Computed values

We ran r2SCAN on SrPd2Ga2 (P4/nmm) and found that its unscreened Drude plasma energy is 5.00 eV, its minimum Drude plasma frequency over polarization directions is 3.56 eV, its lowest-energy plasmon is 11.64 eV, its localized surface plasmon resonance quality factor −ε1/ε2 at 633 nm is 1.4, its solar absorptance αs (opaque) is 27 % and its daylight transmission at 10 nm thickness is 41 %.
When Sr5Al9 (R-3m) is calculated with r2SCAN, the unscreened Drude plasma energy is 3.16 eV, the minimum Drude plasma frequency over polarization directions is 1.51 eV, the lowest-energy plasmon is 12.04 eV, the solar absorptance αs (opaque) is 41 %, the daylight transmission at 10 nm thickness is 21 % and the spectral width of the hyperbolic regime is 0.08 eV.
When Mg2AuGa2 (C2/m) is calculated with r2SCAN, the unscreened Drude plasma energy is 6.10 eV, the minimum Drude plasma frequency over polarization directions is 4.48 eV, the lowest-energy plasmon is 12.66 eV, the localized surface plasmon resonance quality factor −ε1/ε2 at 633 nm is 0.24, the solar absorptance αs (opaque) is 29 % and the daylight transmission at 10 nm thickness is 17 %.
We ran r2SCAN on Ta3Nb4Rh (P4/mmm) and found that its unscreened Drude plasma energy is 5.89 eV, its minimum Drude plasma frequency over polarization directions is 4.65 eV, its lowest-energy plasmon is 21.52 eV, its localized surface plasmon resonance quality factor −ε1/ε2 at 633 nm is 0.52, its solar absorptance αs (opaque) is 31 % and its daylight transmission at 10 nm thickness is 22 %.
When Y2RhCuAl4 (Amm2) is calculated with r2SCAN, the unscreened Drude plasma energy is 3.61 eV, the minimum Drude plasma frequency over polarization directions is 2.54 eV, the lowest-energy plasmon is 14.74 eV, the localized surface plasmon resonance quality factor −ε1/ε2 at 633 nm is 0.05, the solar absorptance αs (opaque) is 43 % and the daylight transmission at 10 nm thickness is 24 %.
When Sr3In9Ga2 (Immm) is calculated with r2SCAN, the unscreened Drude plasma energy is 4.10 eV, the minimum Drude plasma frequency over polarization directions is 3.48 eV, the lowest-energy plasmon is 11.14 eV, the localized surface plasmon resonance quality factor −ε1/ε2 at 633 nm is 0.33, the solar absorptance αs (opaque) is 31 % and the daylight transmission at 10 nm thickness is 17 %.
We ran r2SCAN on Ta2Nb3Mo4 (P-3m1) and found that its unscreened Drude plasma energy is 6.41 eV, its minimum Drude plasma frequency over polarization directions is 6.07 eV, its lowest-energy plasmon is 10.96 eV, its localized surface plasmon resonance quality factor −ε1/ε2 at 633 nm is 0.07, its solar absorptance αs (opaque) is 33 % and its daylight transmission at 10 nm thickness is 17 %.
When BaMgPdSn2 (I-4m2) is calculated with r2SCAN, the unscreened Drude plasma energy is 4.37 eV, the minimum Drude plasma frequency over polarization directions is 4.20 eV, the lowest-energy plasmon is 11.28 eV, the solar absorptance αs (opaque) is 49 %, the daylight transmission at 10 nm thickness is 30 % and the spectral width of the hyperbolic regime is 0.00 eV.
When CaTiPt2 (P4/mmm) is calculated with r2SCAN, the unscreened Drude plasma energy is 4.71 eV, the minimum Drude plasma frequency over polarization directions is 3.35 eV, the lowest-energy plasmon is 11.01 eV, the localized surface plasmon resonance quality factor −ε1/ε2 at 633 nm is 0.00, the solar absorptance αs (opaque) is 42 % and the daylight transmission at 10 nm thickness is 31 %.
We ran r2SCAN on MgZn5Ga6 (P2/m) and found that its unscreened Drude plasma energy is 10.07 eV, its minimum Drude plasma frequency over polarization directions is 9.49 eV, its lowest-energy plasmon is 13.44 eV, its localized surface plasmon resonance quality factor −ε1/ε2 at 633 nm is 1.5, its solar absorptance αs (opaque) is 11 % and its daylight transmission at 10 nm thickness is 9 %.
We ran r2SCAN on HoAuIn (P-62m) and found that its unscreened Drude plasma energy is 3.47 eV, its minimum Drude plasma frequency over polarization directions is 1.75 eV, its lowest-energy plasmon is 12.66 eV, its solar absorptance αs (opaque) is 42 %, its daylight transmission at 10 nm thickness is 23 % and its spectral width of the hyperbolic regime is 0.31 eV.
We ran r2SCAN on RhAu5Zn8 (I-4) and found that its unscreened Drude plasma energy is 6.16 eV, its minimum Drude plasma frequency over polarization directions is 5.99 eV, its lowest-energy plasmon is 11.88 eV, its localized surface plasmon resonance quality factor −ε1/ε2 at 633 nm is 1.0, its solar absorptance αs (opaque) is 22 % and its daylight transmission at 10 nm thickness is 21 %.
We ran r2SCAN on Mg14ZrBi (P-6m2) and found that its unscreened Drude plasma energy is 3.62 eV, its minimum Drude plasma frequency over polarization directions is 2.87 eV, its lowest-energy plasmon is 11.57 eV, its localized surface plasmon resonance quality factor −ε1/ε2 at 633 nm is 0.76, its solar absorptance αs (opaque) is 25 % and its daylight transmission at 10 nm thickness is 16 %.
We ran r2SCAN on Ag5Ga2Sn (Immm) and found that its unscreened Drude plasma energy is 6.91 eV, its minimum Drude plasma frequency over polarization directions is 6.32 eV, its lowest-energy plasmon is 10.14 eV, its localized surface plasmon resonance quality factor −ε1/ε2 at 633 nm is 1.4, its solar absorptance αs (opaque) is 20 % and its daylight transmission at 10 nm thickness is 21 %.
We ran r2SCAN on Mg2Pt3Sb (R-3m) and found that its unscreened Drude plasma energy is 5.54 eV, its minimum Drude plasma frequency over polarization directions is 3.70 eV, its lowest-energy plasmon is 15.60 eV, its localized surface plasmon resonance quality factor −ε1/ε2 at 633 nm is 0.35, its solar absorptance αs (opaque) is 37 % and its daylight transmission at 10 nm thickness is 28 %.
We ran r2SCAN on Sc2MgIr4Al (P4/mmm) and found that its unscreened Drude plasma energy is 5.57 eV, its lowest-energy plasmon is 16.90 eV, its localized surface plasmon resonance quality factor −ε1/ε2 at 633 nm is 0.33, its solar absorptance αs (opaque) is 42 %, its daylight transmission at 10 nm thickness is 30 % and its spectral width of the hyperbolic regime is 0.00 eV.